[PBEsol] Q³ α-cristobalite SiO2(101) surface (4.9 SiOH nm⁻²), band of the O-H stretch of hydrogen-bonded OH bonded to Si (one mode per cell) at the reacting site after the step Hf-O-H* + TiCl4 → Hf-O-TiCl3* + HCl (earlier: HfCl4 binds at O-H and loses Cl as HCl, then H2O replaces the grafted group's Cl with OH, releasing HCl (three times)), in-plane cell area of 1.6 nm² (remark: such values missed their lab check in r2SCAN+rVV10; the product may have lower forms): wave number (harmonic) = 3296 cm⁻¹
[HSE06] F on O's site in amorphous In-Ga-Zn oxide (In:Ga:Zn = 10:1:1), at an O site originally bonded to Ga at 1.86 Å, Ga at 1.87 Å, Zn at 1.97 Å, Fermi level at the conduction band minimum, against ½F2 and ½O2 (remark: a learned potential made the glass; not checked against measurements; one site in one model; includes a lasting rearrangement of the glass): energy of formation for charge state +1 = -1.78 eV
[HSE06 on r²SCAN geometries] a-GaZnO (Ga:Zn = 1:5), Zn atom (bonded to 4 O at 1.93 to 2.00 Å), no defects, quench #3 (remark: such values missed their lab check; a learned potential made the glass): ⁶⁷Zn quadrupolar coupling constant C_Q = 25.0 MHz
[RPBE//r²SCAN+rVV10] Cl-covered In0.5Ga0.5As(110) at a coverage of 5.5 Cl atoms/nm², starting from the clean surface, reaction 1/2 Cl2(g) → Cl(surface), surface area of 1.46 nm² per cell (remark: r2SCAN+rVV10 missed its lab check on metals; a rebuilt layer, which a real surface needn't reach; the alloy is an ordered stand-in): mean reaction energy between zero coverage and this coverage = -1.52 eV, ΔEr averaged over the coverage interval starting at 4.1 nm⁻² and ending at this coverage = -1.69 eV
[PBEsol ΔSCF on r²SCAN+rVV10 geometries] bare C54-TiSi2(001), surface Ti atom (bonded to 8 Si, and to C of the adsorbate; 0.1 Å below the adsorbate-free surface's top heavy atom; one of 2 alike) beside intact adsorbed CF, coverage 0.64 per nm² (remark: its lab check passed, but had no case like this; the thin slab distorts; the surface is metastable, as it has a lower form; its calibration, in a metal, may not carry over; at best metastable, as a reacted form is lower): Ti 2p3/2 core-level binding energy relative to EF (calibrated against one experimental peak) = 453.76 eV
[r²SCAN on HSE06 geometries] GaN, defect pair of a Cd dopant on a Ga site and a Mn dopant on a Ga site, charge 0, spin 3/2, about Cs symmetry, nucleus: Ga with 4 N at 1.94 to 1.97 Å, 3.17 Å from the atom with the most spin, mean of 2 alike: ⁶⁹Ga nuclear quadrupole coupling eQV_zz/h = 7.53 MHz, Voronoi atomic spin population ρ = 0.006 electrons
[r²SCAN] single O atom inserted into amorphous TiB2, mean of all supercells, at the rate-limiting saddle of the lowest-barrier percolating path (remark: a learned potential made the glass): d_min(O–host) = 1.52 angstrom, number of nearest neighbors of O = 4
[rev-vdW-DF2] adsorbed NH3 on Ir(111) with preadsorbed CN at 6.8 per nm², in-plane cell area 1.03 nm² (remark: the search may have missed a lower arrangement of the layer): total net Bader charge summed over the adsorbate atoms = 0.32 e, work function change upon adsorption, ΔΦ = -0.20 eV, highest unscaled harmonic adsorbate frequency ω_max = 3327 cm⁻¹
[PBEsol on HSE06 geometries] AlN, defect pair of a Zn dopant on an Al site and a Zn dopant on an Al site, charge -1, spin 1/2, about Cs symmetry, nucleus: Al with 4 N at 1.86 to 1.90 Å, 1.86 Å from the atom with the most spin, mean of 2 alike: ²⁷Al CQ = 3.07 MHz, Voronoi atomic spin population ρ = 0.001 electrons
[rev-vdW-DF2] bare (111)-oriented platinum surface, ordered monolayer of the carboxylic acid C13H26O2 (R-COOH → RCOO* + ½ H2, R = dodecyl), areal density 4.28 nm⁻², 2-molecule supercell (remark: this kind of calculation missed its lab check; such changes were mostly too negative): change in work function after coating (Δφ) = -2.08 eV
[r²SCAN] a-GaZnO (Ga:Zn = 2:1), O atom (bonded to 1 Ga and 2 Zn; to 1 Ga and 3 Zn without the defect; 3.05 Å from the defect) at an O vacancy holding one H (charge -1; as H on metal; the missing O was bonded to 2 Ga and 2 Zn; nearest metals Ga at 1.6 Å, Ga at 2.1 Å, Zn at 2.4 Å, Zn at 3.3 Å and Zn at 3.4 Å) (remark: not checked against measurements; a learned potential made the glass; metals trap two of the electrons; includes a lasting rearrangement of the glass; without the cell's charged background, about 0.2 eV higher per unit of positive charge; with the core hole its sign may differ): initial-state ΔBE(O 1s) vs. the O mean in the defect-free film = -0.41 eV, initial-state chemical shift of the O 1s XPS binding energy from the same atom's defect-free value = -0.39 eV
[DD-PBE0 on HSE06 geometries] monoclinic ZrO2 (P21/c), Nb on Zr's site next to interstitial H, charge +1, spin 1/2, about C1 symmetry, nucleus: Nb with 7 O at 2.05 to 2.21 Å and 1 H at 2.34 Å, part of the defect and with the most spin: Voronoi atomic spin population ρ = 0.750 electrons
[RPBE//r²SCAN+rVV10] clean GaAs(001)-c(4×4)β, strained by +3.0% in its plane, neutral Al atom on Ga's site, A = 1.35 nm² per surface cell (remark: r2SCAN+rVV10 missed its lab check): segregation energy, atomic layer 9 → atomic layer 3 (negative values favor segregation) = 0.06 eV, fifth-layer segregation energy relative to the ninth atomic layer (negative if favorable) = 0.00 eV, energy change on moving the solute from the ninth to the seventh atomic layer (negative if favourable) = 0.01 eV
[rev-vdW-DF2] hydrogen-terminated germanium (111) with one hydrogen atom on every surface atom, band of the bend of GeH bonded to three Ge (10 modes per cell) at the reacting site before the step Ge-H* + Hf(NMe2)4 → Ge-Hf(NMe2)3* + HNMe2, in-plane cell area of 1.2 nm²: intensity-weighted band center in the harmonic approximation = 533 cm⁻¹
[PBEsol] NbN (Fm-3m), compression ∥ [111], all other σij = 0 (remark: in r2SCAN the structure is unstable, or nearly so, even before it's strained): compressive true stress σ_true at 12% compressive strain = 32.7 GPa, compressive true stress σ_true at 14% compressive strain = 35.2 GPa, compressive true stress σ_true at 16% compressive strain = 37.0 GPa, compressive true stress σ_true at 18% compressive strain = 37.4 GPa, compressive true stress σ_true at 19% compressive strain = 36.9 GPa, compressive true stress σ_true at 20% compressive strain = 36.0 GPa
[r²SCAN on r²SCAN+rVV10 geometries] amorphous phase of Na2Si2O5, reaction Na-O + H2 → Na-H + H-O of one molecule with one Na-O bond, for cleavage of one typical Na–O bond of length 2.23 Å, Na center bound to 5 O, departing O bound to 1 Si and 3 Na, angles at O of 97°, 97° and 134° to the bond (remark: the same calculation in r2SCAN+rVV10 missed its lab check on reaction energies; a learned potential made the glass; other bonds change too; the search is unsure in glasses with a metal; the attacked bond doesn't fully break): reaction energy relative to the gas-phase molecule and the pristine glass (negative = exothermic) = 1.76 eV
[BEEF-vdW on rescaled rev-vdW-DF2 geometries] layer of atomic N on the Mo/Si-terminated tetragonal MoSi2(110) surface, 5.6 N/nm² (remark: the same calculation in rev-vdW-DF2 missed its lab check on pure metals): mean adsorption energy per N atom, N taken from gaseous NH3 minus 3/2 H2, negative if exothermic = 0.14 eV
[HSE06-D3(BJ) on r²SCAN+rVV10 geometries] AbC BaC-stacked antiparallel heterobilayer of MgBr2 on SnSe2, sites labeled bottom to top, uppercase for anions and lowercase for cations, strained to the same lattice parameter (remark: not checked against measurements): Δφ (electrostatic potential in vacuum, above minus below) = 94.8 mV
[HSE06] interstitial boron near the Si4O5N2/Si(001) heterointerface, 0.5 Å into the amorphous Si4O5N2 from interface 2, bonded to 1 O + 2 Si at charge +1, bonded to 1 N + 1 O + 1 Si at charge -1 (remark: one site in one model; this method missed its lab check): one third of the trace of the 29Si hyperfine tensor A, atom with the most spin, charge state 0 = -207.8 MHz
[PBEsol on rescaled r²SCAN geometries] Cu (Fm-3m), free-standing 1.14 nm thick (110) film, 9 atomic layers, with 5.5 H atoms/nm² adsorbed in an ordered layer on the top face, 300 K, current along [001] (remark: not checked against measurements): Sharvin conductance per unit width = 11.0 G₀/nm, ballistic conductance per unit cross-sectional area = 0.754 ×10¹⁵ S/m², conductance per unit cross section relative to bulk in the ballistic limit = 0.675, bulk-normalized conductivity (CRTA, same τ as bulk) = 0.512, ballistic conductance relative to the clean film along the same crystal direction = 0.778
[transition-state theory on RPBE-D3(0) on r²SCAN+rVV10 geometries] 1H-WS2 monolayer (free-standing) with two nearest-possible S vacancies on opposite faces, plus one B atom (remark: not checked against measurements; bonds of the sheet break open; only between two bound sites, not for getting free; leaving the opening costs more; rough, by a factor of ten or more; no tunnelling): log10 of the rate constant in s⁻¹ for crossing the barrier through the sheet from the landing site at 25 °C = -1.0, log10 of the rate constant in s⁻¹ for crossing the barrier through the sheet from the landing site at 400 °C = 6.8
[HSE06 at r²SCAN's lattice] sphalerite (ZnS), defect pair of an Al dopant on a Zn site and a vacancy on the Zn sublattice, charge -1, Cs symmetry, local vibrational mode: the highest of 5 found about its light atoms, mainly a stretch of S-Al (remark: the defect has a further local mode, which wasn't calculated): harmonic wavenumber for a supercell of 64 lattice sites with single-k-point sampling = 485 cm⁻¹
[rev-vdW-DF2] Rh(CH2CHCH2)3 on O-precovered Rh(211) (7.9 O/nm²), in-plane cell area 1.78 nm² (remark: this method missed its lab check on clean surfaces; an adsorbed state may be short-lived; it may split as it lands; it binds differently on the clean surface): change in E_ads with respect to the pristine surface (positive = less strongly bound) = 2.36 eV
[r²SCAN+rVV10] Ru(EtCp)2 adsorbed on bare anatase TiO2(101), coverage 0.52 per nm², intact (remark: the gap nearly closes, so it's sensitive to the cell and method): E_def(surface) = 0.03 eV, adsorbate strain energy (distortion/interaction analysis) = 0.06 eV